Calculated properties

CsNdTe2 [R-3m, #166] by r2SCAN → electronic permittivity by r2SCAN 5.85
Ba4Mg3Al4O12 [I4/mmm, #139] by r2SCAN → electronic permittivity by r2SCAN 3.08